Calculated properties

crystal & space group & case & method & remark & result \\
\hline
Co(iPr-dad)2 adsorbed on Co/Si-terminated CoSi(100) precovered with 10.2 H per nm² & - & 1.56 nm² cell, iPr-dad: 1,4-diisopropyl-1,4-diazabutadiene & RPBE//rev-vdW-DF2 & the same calculation in rev-vdW-DF2 missed its lab check on clean surfaces & surface binding energy of the adsorbate, Eb (negative if bound) 0.33 eV \\
added helium atom in amorphous Ti42Si8N50 & - & in one cell, at the highest saddle of the easiest endless path, with nearby atoms Ti 1.80, N 1.97, Ti 2.07, Ti 2.11 Å away & r2SCAN meta-GGA & a learned potential made the glass & AIM charge of He -0.08 e; He partial volume (approx.) 3.2 Å³; greatest distance moved by a host atom (one of the nitrogen atoms) 0.50 Å \\
bare NiSi(010), in the setting Pnma, whose b is the shortest axis & - & N atom (bonded to 2 C and Hf, and to Ni of the surface) of intact adsorbed HfCp(NMe2)3, coverage 0.44 per nm² & r²SCAN ΔSCF on r²SCAN+rVV10 geometries & not checked against measurements; the thin slab distorts; the surface is metastable, as it has a lower form & core-level N 1s binding-energy shift (relative to N bonded to 2 C and Hf in gaseous HfCp(NMe2)3, a mean over 3 such atoms, after adding the adsorbate-free surface's work function) 0.70 eV; initial-state part of the N 1s shift (relative to N bonded to 2 C and Hf in gaseous HfCp(NMe2)3, a mean over 3 such atoms, after adding the adsorbate-free surface's work function) 2.76 eV; final-state (screening) part of the N 1s shift (relative to N bonded to 2 C and Hf in gaseous HfCp(NMe2)3, a mean over 3 such atoms, after adding the adsorbate-free surface's work function) -2.06 eV \\
amorphous In-Zn oxide (In:Zn = 1:5) & - & hydroxyl's O at interstitial H (charge +1) & r²SCAN with a full core hole & such values missed their lab check; a learned potential made the glass; some sites include a lasting rearrangement of the glass & average shift in the center of gravity of the O K-edge absorption spectrum relative to the same atom without the defect (27 sites) 1.04 eV; shift of the intensity-weighted mean energy of the oxygen K-edge absorption from the same atom's defect-free value, minimum over 27 sites 0.57 eV; highest value over 27 sites of the oxygen K-edge X-ray absorption centroid shift, referenced to the same atom without the defect 1.43 eV; spread (1 s.d.) of the shift in the centre of gravity of the O K-edge absorption among 27 sites 0.23 eV; change in centroid energy of an atom's O K-edge absorption on introducing the defect, averaged over the 6 sites with a first coordination shell of 1 In and 2 Zn 1.12 eV; average defect-induced shift in the spectral centroid of the O K edge, same atom with and without the defect, for the 19 absorbing sites bonded to 3 Zn 1.00 eV \\
SiO2 on (1-100) GaN & - & Si atom (bonded to 4 O at 1.59 to 1.85 Å; 2.7 Å from the defect's centre; 5.6 Å into the amorphous SiO2 from the interface) at an O vacancy (charge +2; 5.5 Å into the amorphous SiO2 from the interface) in a stack & HSE06 ΔSCF & atoms' shifts narrowly missed their lab check; one small model of the interface; the frozen core made Si's shifts 12% too large in test molecules & defect-induced shift in the Si 2p binding energy of the same atom 2.56 eV \\
dissociation of adsorbed CH3CH2OH into adsorbed CH3CH2O and H on Ir(111) at an EtCp precoverage of 1.9 nm⁻² & - & A = 1.61 nm² & harmonic transition-state theory on RPBE//rev-vdW-DF2 & any barrier to entering the layer is left out & log10 γ (reaction probability per gas-phase collision with the surface, no blocking by the layer, 300 °C) -12.1 \\
the reaction CHNC* → CH* + CN* on Pt(111) & - & - & harmonic transition-state theory on optB88-vdW//rev-vdW-DF2 & the same calculation in rev-vdW-DF2 missed its lab check on barriers & 200 °C forward rate constant, log10(k/s⁻¹) 2.8; 300 °C forward rate constant, log10(k/s⁻¹) 4.6; 400 °C forward rate constant, log10(k/s⁻¹) 5.9; 300 °C reverse rate constant per site at unit coverages, log10(k/s⁻¹) 0.5 \\
layered hexagonal (held flat) GaN with Sr on 4.17% of the cation sites and Zr on 4.17% of the cation sites & - & stress-free, one quasi-random Ga44Sr2Zr2N48 cell & r²SCAN+rVV10 & - & mean qB(Ga) 1.69 e; mean qB(Sr) 1.41 e; mean qB(Zr) 2.35 e; mean qB(N) -1.70 e \\
gaseous Ga(acac)2 & - & name: bis(acetylacetonato)gallium & G0W0@ωB97X-D3(BJ)//ωB97X-D3(BJ) & not checked against measurements & ionization energy of occupied level 43, counted from the highest, degenerate levels grouped 25.9 eV; ionization energy of occupied level 44, counted from the highest, degenerate levels grouped 26.1 eV; ionization energy of occupied level 45, counted from the highest, degenerate levels grouped 26.2 eV; ionization energy of occupied level 46, counted from the highest, degenerate levels grouped 30.1 eV; ionization energy of occupied level 47, counted from the highest, degenerate levels grouped 30.4 eV; ionization energy of occupied level 48, counted from the highest, degenerate levels grouped 32.8 eV \\
gaseous ZnH(NiPr2) & - & name: (diisopropylamido)hydridozinc & binary-encounter-Bethe (BEB) theory on G0W0 levels//ωB97X-D3(BJ) & this method missed its lab check & maximum total electron-impact ionization cross section 23.1 Å² \\
amorphous oxide of In and Zn in the atomic ratio 1:2 & - & O atom (bonded to 2 In and 3 Zn; 3.10 Å from the defect) at an O vacancy (charge 0; the missing O was bonded to 2 In and 2 Zn; nearest metals Zn at 1.5 Å, Zn at 1.6 Å, In at 2.3 Å, In at 2.6 Å and Zn at 2.9 Å) & r2SCAN meta-GGA & not checked against measurements; a learned potential made the glass; with the core hole its sign may differ & O 1s XPS binding energy shift (initial-state approximation) referenced to the mean of all O sites in the defect-free film 0.45 eV; defect-induced initial-state shift in the O 1s binding energy of the same atom 0.09 eV \\
amorphous InGaZnO4 (cooled at 3 K/ps) & - & Ga atom (bonded to 4 O; 2.27 Å from the defect) at interstitial H (charge -1; as a hydroxyl; nearest metals Ga at 2.3 Å, Zn at 2.4 Å, Zn at 2.5 Å, Zn at 2.6 Å and In at 2.6 Å) & LAK on r²SCAN geometries & such values missed their lab check; a learned potential made the glass; it may ionize in a larger cell; metals trap two of the electrons, and in HSE06 such forms are almost never as stable as charge +1 & nuclear quadrupole coupling constant C_Q of ⁷¹Ga 15.3 MHz \\
wurtzite AlN & P63mc & Ga on Al's site next to Hf on Al's site, in its lowest form at each charge & HSE06 hybrid DFT & not checked against measurements & donor level (1+/0) above Ev 4.93 eV; pressure dependence of the (+1/0) level above EV, d(ET − EV)/dP 10 meV/GPa; pressure derivative of the (+1/0) level depth below the conduction-band minimum 33 meV/GPa \\
As2Se3 in the amorphous state & - & reaction As-Se + HF → As-F + H-Se of one molecule with one As-Se bond, lowest located in a site search for this bond type & rev-vdW-DF2 on r²SCAN+rVV10 geometries & the same calculation in r2SCAN+rVV10 missed its lab check on reaction energies; a learned potential made the glass & reaction energy ΔE referenced to the isolated molecule and the bare glass, negative if favorable 0.03 eV \\
S in place of Si at the MoSi2(110) (tetragonal) / TiN(111) (N-terminated) coincidence interface & - & on the most loosely packed Si site, 0.71 nm²/solute, 4:9 matched surface cells, rotated 0.1°, TiN strained by 0.9%/0.6% & r2SCAN meta-GGA & not checked against measurements; an idealized interface, with no sites tried inside the TiN & solute segregation energy, referenced to a substitutional site in bulk MoSi2 (negative values favour segregation) -1.62 eV \\
amorphous multicomponent oxide with In, Ga and Zn cations in a mole ratio of 5:1:3 & - & nearest metal to an H on metal at an O vacancy holding two H (charge 0) & r²SCAN ΔSCF & not checked against measurements; a learned potential made the glass; some sites include a lasting rearrangement of the glass & In 3d binding energy minus its mean value in the defect-free film (averaged over 8 In sites) 0.02 eV; In 3d BE shift vs. the defect-free film's In mean (lowest of 8 In sites) -0.57 eV; In 3d core-level shift (CLS) from the mean In 3d BE of the defect-free film, maximum across the 8 sites that are In 0.59 eV; In 3d binding energy shift scatter (1σ, 8 sites where the selected atom is In) 0.38 eV; average In 3d binding energy of the 4 sites bonded to 4 O and 1 H minus the average for In in the defect-free film 0.10 eV; average In 3d binding energy of the 3 sites bonded to 5 O and 1 H minus the average for In in the defect-free film -0.15 eV \\
monoclinic Ga2O3 & - & Pt_Ga, charge 0, spin 1/2, on the Ga site with 6 O at a mean 2.00 Å, about C1 symmetry, nucleus: Ga with 6 O at 1.94 to 2.06 Å, 3.1 Å from the atom with the most spin & r²SCAN on HSE06 geometries & the sign means little, as η is near 1 & e²qQ/h for ⁶⁹Ga 6.55 MHz \\
(111)-oriented polar orthorhombic Hf0.5Zr0.5O2 (space group Pca2_1) between short-circuited (0001)-oriented ruthenium electrodes & - & 6 cation planes thick, ordered alloy, hcp Ru strained to fit the film, abrupt single-domain model, polarization counted from cubic fluorite, with Sc in place of all the outermost cations and 1/2 O removed for each outermost cation at its top interface, polarized away from the top interface, planes counted from the interface that the polarization points away from & r²SCAN+rVV10 & not checked against measurements & local cation–anion polar displacement normal to the interface at cation plane 2 0.15 Å; local cation–anion polar displacement normal to the interface at cation plane 3 0.16 Å; local cation–anion polar displacement normal to the interface at cation plane 4 0.17 Å; local cation–anion polar displacement normal to the interface at cation plane 5 0.16 Å; local cation–anion polar displacement normal to the interface at cation plane 6 0.21 Å \\
zinc-blende GaAs & F-43m & Ga_As–Si_As pair, charge 0, spin 1/2, about C1 symmetry, nucleus: Si with 4 Ga at 2.36 to 2.45 Å, part of the defect, 4.09 Å from the atom with the most spin & r²SCAN on HSE06 geometries & sensitive to the k-mesh; the isotropic part lacks core polarization & ²⁹Si isotropic hyperfine coupling constant -1.30 MHz; ²⁹Si dipolar hyperfine coupling T (A∥ = a_iso + 2T) -1.44 MHz \\
dissociation of adsorbed HCOOH to adsorbed HCOO and H on Mo(110) with 2.3 preadsorbed acetylacetonate ligands per nm² & - & 1.75 nm² cell, acac: acetylacetonate & optB88-vdW//rev-vdW-DF2 & not checked against measurements; the layer has a lower arrangement that the search missed & reaction energy for separately adsorbed reactants and products -0.89 eV \\
TaN & P-6m2 & freestanding 3.05 nm thick membrane with (10-10) surface orientation, made, 24-atomic-layer slab, asymmetrically terminated, topmost layer Ta, 300 K, J ∥ [1-210] & PBEsol on rescaled r²SCAN geometries & not checked against measurements & conductance per unit width in the ballistic limit 10.8 G₀/nm; specific ballistic conductance Gb/A 0.275 ×10¹⁵ S/m²; ratio of ballistic conductance per cross-sectional area to that of the bulk 5.93; fraction of bulk conductivity at the same constant scattering time 6.06 \\
polar Pca2₁ ZrO2 with cation-site fractions of 3.12% Ge and 3.12% Sn & - & σ = 0, Zr30GeSnO64 SQS (one configuration), monodomain, direction 1 = longest axis, direction 3 = +P defined from the fluorite structure & HSE06 hybrid DFT & not checked against measurements & elastic stiffness C44 82 GPa; elastic stiffness C55 61 GPa; elastic stiffness C66 103 GPa \\
amorphous oxide of Ga and Zn in the atomic ratio 1:2 & - & hydroxyl's H at interstitial H (charge +1) & LAK on r²SCAN geometries & such values missed their lab check, which had only other elements; a learned potential made the glass; most sites include a lasting rearrangement of the glass & arithmetic mean of the ²H C_Q magnitudes at 27 sites 0.235 MHz; minimum magnitude of the ²H quadrupolar coupling constant C_Q over 27 sites 0.117 MHz; upper end of the range of ²H C_Q magnitudes at 27 sites 0.294 MHz; 1σ spread in the magnitude of C_Q(²H) across 27 sites 0.047 MHz; arithmetic mean of the ²H C_Q magnitudes at the 7 sites where the O carrying the H is bound to 1 Ga and 1 Zn 0.211 MHz; arithmetic mean of the ²H C_Q magnitudes at the 6 sites where the O carrying the H is bound to 1 Ga and 2 Zn 0.206 MHz \\
the gas-phase dissociative ionization e⁻ + PdMe2(PMe3) → PdMe2⁺ + PMe3 + 2 e⁻ & - & - & r²SCAN-D4//ωB97X-D3(BJ) & not checked against measurements & reaction threshold energy from thermochemistry at 0 K 9.53 eV \\